Computed values

Calculations on a H–H defect pair (H_i–H_i) in zincblende GeSi (space group #216) (an ordered alloy, charge 0, C2v symmetry, local vibrational mode: the 3rd highest of 4, mainly a rattling of the whole H2 molecule) with HSE06 at r²SCAN's lattice yield a vibrational wavenumber in the harmonic approximation using a cell with 64 sites and a single k point of 743 1/cm. With r²SCAN+rVV10, we obtain for the band of the Si-H stretch of SiH bonded to four Si (one mode per cell) at the reacting site after the step SiH4(g) → SiH3* + H* (at an adatom and the nearest rest atom (bare Si and bare Si)) on clean Si(111)-2×2 with adatoms (in-plane cell area of 1.5 nm²) (remark: the product may have lower forms) a band position (harmonic approximation) of 2119 1/cm, a ν_anh (Morse estimate) of 2035 1/cm and a harmonic frequency with H replaced by D of 1526 1/cm. Calculations on gaseous Se(SH)⁺ (triplet, cation of: (sulfanyl)selenium) with ωB97X-D3(BJ) (remark: a ground state's spin is unsure) yield a harmonic frequency 1 of 3 (lowest to highest) of 512 1/cm, a harmonic frequency 2 of 3 (lowest to highest) of 783 1/cm and a harmonic frequency 3 of 3 (lowest to highest) of 2647 1/cm. With r²SCAN+rVV10, we obtain for the band of the symmetric Si-Cl stretch of Cl bonded to Si (one mode per cell) at the reacting site after the step SiH2Cl2(g) → SiHCl2* + H* (at two bonded surface atoms (bare Ge and bare Ge)) on otherwise H-covered Ge(110) (1.4 nm² cell) (remark: the product may have lower forms) a band position (harmonic approximation) of 517 1/cm and a harmonic frequency with H replaced by D of 507 1/cm. With r2SCAN, we obtain for a C–C defect pair (C_Si–C_Si) in beta-silicon nitride (charge +1, Cs symmetry, local vibrational mode: the 4th highest of 5, mainly a stretch of N-C, in a phonon gap) (remark: its lab check passed, but had no case like this; may lie within the host's longitudinal optical band) a harmonic wavenumber ν̃ of 771 1/cm, a harmonic LVM frequency ω of the doubly ¹³C-labeled defect (both ¹²C replaced) of 762 1/cm and a ν̃_harm (¹⁴N → ¹⁵N at an N 1.54 Å from the defect C) of 764 1/cm. Calculations on the band of the Si-O stretch of OH bonded to Si (mixed with the motion of the slab's own bonds; the lower in wavenumber of 2 such; one mode per cell) at the reacting site after the step O-H* + SiMe2(NMe2)2 → O-SiMe(NMe2)2* + CH4 on a-SiO2 with 4.1 surface OH sites per nm² (in-plane cell area of 1.5 nm²) with rev-vdW-DF2 (remark: such values missed their lab check in r2SCAN+rVV10; one small patch, and a learned potential made the glass; the product may have lower forms) yield a band position (harmonic approximation) of 902 1/cm. Calculations on gaseous PFCl2⁻ (doublet, anion of: dichlorofluorophosphine) with ωB97X-D3(BJ) yield a harmonic frequency 1 of 6 (lowest to highest) of 57 1/cm, a harmonic frequency 2 of 6 (lowest to highest) of 157 1/cm, a harmonic frequency 3 of 6 (lowest to highest) of 202 1/cm, a harmonic frequency 4 of 6 (lowest to highest) of 239 1/cm, a harmonic frequency 5 of 6 (lowest to highest) of 325 1/cm and a harmonic frequency 6 of 6 (lowest to highest) of 812 1/cm. Calculations on a vacancy–H defect pair (V_O–H_i) in corundum (alumina) (charge -1, C1 symmetry, local vibrational mode: the 3rd highest of 3) with r2SCAN yield a harmonic wavenumber ν̃ of 966 1/cm. With ωB97X-D3(BJ), we obtain for gaseous RuOI (name: iodooxoruthenium) (remark: a ground state's spin is unsure) a harmonic frequency 1 of 3 (lowest to highest) of 128 1/cm, a harmonic frequency 2 of 3 (lowest to highest) of 251 1/cm and a harmonic frequency 3 of 3 (lowest to highest) of 1016 1/cm. Calculations on gaseous RuI(CO) (name: carbonyliodoruthenium) with ωB97X-D3(BJ) (remark: a ground state's spin is unsure) yield a harmonic frequency 1 of 6 (lowest to highest) of 14 1/cm, a harmonic frequency 2 of 6 (lowest to highest) of 216 1/cm, a harmonic frequency 3 of 6 (lowest to highest) of 376 1/cm, a harmonic frequency 4 of 6 (lowest to highest) of 379 1/cm, a harmonic frequency 5 of 6 (lowest to highest) of 453 1/cm and a harmonic frequency 6 of 6 (lowest to highest) of 2147 1/cm. With rev-vdW-DF2, we obtain for the band of the Si-H stretch of SiH bonded to two C and Si (2 modes per cell) at the reacting site before the step CH3(g) + H* → CH4(g) (at a surface Si atom) on H-covered 3C-SiC(001)-2×1 (in-plane cell area of 1.5 nm²) an intensity-weighted band center in the harmonic approximation of 2123 1/cm. Calculations on the band of the Ga-Cl stretch of Cl bonded to Ga (mixed with the motion of the slab's own bonds; 3 modes per cell) on GaN(0001), with three Cl for every four top Ga atoms (1.0 nm² cell) with r²SCAN+rVV10 (remark: the slab has an unscreened polarization field; less sure, as it couples to atoms that were held) yield an intensity-weighted band center in the harmonic approximation of 406 1/cm. Calculations on gaseous BiCl2⁺ (singlet, cation of: bismuth dichloride) with ωB97X-D3(BJ) yield a harmonic frequency 1 of 3 (lowest to highest) of 130 1/cm, a harmonic frequency 2 of 3 (lowest to highest) of 407 1/cm and a harmonic frequency 3 of 3 (lowest to highest) of 423 1/cm. With PBEsol at r²SCAN's lattice, we obtain for an Al–Si defect pair (Al_Hf–Si_Hf) in monoclinic hafnium oxide (charge -1, C1 symmetry, local vibrational mode: the 3rd highest of 3) (remark: its lab check passed, but had no case like this; may lie within the host's longitudinal optical band) a harmonic wavenumber ν̃ of 825 1/cm. Calculations on a C–H defect pair (C_O–H_i) in bixbyite indium oxide (space group #206) (charge +1, C1 symmetry, local vibrational mode: the highest of 6, mainly a stretch of C-H) with HSE06 at r²SCAN's lattice yield a harmonic wavenumber ν̃ of 2894 1/cm. With RPBE at r²SCAN's lattice, we obtain for a Mg–H defect pair (Mg_Zn–H_i) in IGZO (space group #10) (Ga and Zn ordered in rows, charge +1, C1 symmetry, local vibrational mode: the 3rd highest of 3, a bend or wag of H across its bond to O) (remark: may lie within the host's longitudinal optical band) a harmonic wavenumber ν̃ of 697 1/cm. Calculations on gaseous IrHCl2 (name: dichlorohydridoiridium) with ωB97X-D3(BJ) yield a harmonic frequency 1 of 6 (lowest to highest) of 95 1/cm, a harmonic frequency 2 of 6 (lowest to highest) of 117 1/cm, a harmonic frequency 3 of 6 (lowest to highest) of 378 1/cm, a harmonic frequency 4 of 6 (lowest to highest) of 426 1/cm, a harmonic frequency 5 of 6 (lowest to highest) of 593 1/cm and a harmonic frequency 6 of 6 (lowest to highest) of 2454 1/cm. With PBEsol, we obtain for the band of the wag of OH2 bonded to Al (the higher in wavenumber of 2 such; 2 modes per cell) on AlN(0001) with OH and H2O coadsorbed in a 3:1 ratio and occupying all top-layer Al sites (in-plane cell area of 1.0 nm²) (remark: the slab has an unscreened polarization field) an intensity-weighted band center in the harmonic approximation of 1095 1/cm. Calculations on gaseous InBr2I (name: dibromoiodoindium) with ωB97X-D3(BJ) yield a harmonic frequency 1 of 6 (lowest to highest) of 55 1/cm, a harmonic frequency 2 of 6 (lowest to highest) of 61 1/cm, a harmonic frequency 3 of 6 (lowest to highest) of 78 1/cm, a harmonic frequency 4 of 6 (lowest to highest) of 200 1/cm, a harmonic frequency 5 of 6 (lowest to highest) of 284 1/cm and a harmonic frequency 6 of 6 (lowest to highest) of 299 1/cm. Calculations on gaseous Zr(O)H (name: hydridooxozirconium) with ωB97X-D3(BJ) yield a harmonic frequency 1 of 3 (lowest to highest) of 522 1/cm, a harmonic frequency 2 of 3 (lowest to highest) of 1004 1/cm and a harmonic frequency 3 of 3 (lowest to highest) of 1655 1/cm. Calculations on gaseous NiF2 (name: nickel difluoride) with ωB97X-D3(BJ) yield a harmonic frequency 1 of 4 (lowest to highest) of 126 1/cm, a harmonic frequency 2 of 4 (lowest to highest) of 130 1/cm, a harmonic frequency 3 of 4 (lowest to highest) of 607 1/cm and a harmonic frequency 4 of 4 (lowest to highest) of 798 1/cm. Calculations on the band of the antisymmetric deformation of CH3 bonded to C (6 modes per cell) at the reacting site after the step AsH2C(CH3)3(g) → AsHC(CH3)3* + H* (at two bonded surface atoms (bare Al and bare As)) on clean AlAs(110) (1.4 nm² cell) with rev-vdW-DF2 (remark: the product may have lower forms) yield an intensity-weighted band center in the harmonic approximation of 1435 1/cm. Calculations on gaseous AlOF2⁺ (triplet, cation of: difluorooxoaluminium) with ωB97X-D3(BJ) yield a harmonic frequency 1 of 6 (lowest to highest) of 117 1/cm, a harmonic frequency 2 of 6 (lowest to highest) of 201 1/cm, a harmonic frequency 3 of 6 (lowest to highest) of 203 1/cm, a harmonic frequency 4 of 6 (lowest to highest) of 404 1/cm, a harmonic frequency 5 of 6 (lowest to highest) of 771 1/cm and a harmonic frequency 6 of 6 (lowest to highest) of 1120 1/cm. Calculations on a C–C defect pair (C_i–C_i) in cubic diamond (carbon) (charge +1, C2h symmetry, local vibrational mode: the highest of 5 found about its light atoms, shared by the defect's C and C) with RPBE at r²SCAN's lattice (remark: the defect has a further local mode, which wasn't calculated) yield a harmonic wavenumber ν̃ of 1945 1/cm. Calculations on Cl on S's site next to interstitial H in 2H-MoS2 (space group P63/mmc) (2H polytype, at the measured lattice, charge 0, Cs symmetry, local vibrational mode: the 3rd highest of 5, a bend or wag of H across its bonds to Mo and Cl) with HSE06 yield a harmonic wavenumber ν̃ of 672 1/cm. Calculations on a vacancy–H defect pair (V_O–H_i) in cuprous oxide (space group #224) (charge +1, D2d but nearly Td symmetry, local vibrational mode: the 2nd highest of 2) with RPBE at r²SCAN's lattice (remark: the H fills the vacancy) yield a vibrational wavenumber in the harmonic approximation using a cell with 72 sites and a single k point of 1294 1/cm. With ωB97X-D3(BJ), we obtain for gaseous BF(OH) (name: fluoro(hydroxo)boron) a harmonic frequency 1 of 6 (lowest to highest) of 500 1/cm, a harmonic frequency 2 of 6 (lowest to highest) of 540 1/cm, a harmonic frequency 3 of 6 (lowest to highest) of 950 1/cm, a harmonic frequency 4 of 6 (lowest to highest) of 1190 1/cm, a harmonic frequency 5 of 6 (lowest to highest) of 1446 1/cm and a harmonic frequency 6 of 6 (lowest to highest) of 3906 1/cm. Calculations on gaseous CaBr2⁻ (doublet, anion of: calcium dibromide) with ωB97X-D3(BJ) yield a harmonic frequency 1 of 3 (lowest to highest) of 50 1/cm, a harmonic frequency 2 of 3 (lowest to highest) of 212 1/cm and a harmonic frequency 3 of 3 (lowest to highest) of 282 1/cm. With HSE06 at r²SCAN's lattice, we obtain for a Cl–H defect pair (Cl_O–H_i) in m-zirconia (charge 0, at a 3-fold site of O, C1 symmetry, local vibrational mode: the 3rd highest of 3) a vibrational wavenumber in the harmonic approximation using a cell with 72 sites and a single k point of 903 1/cm.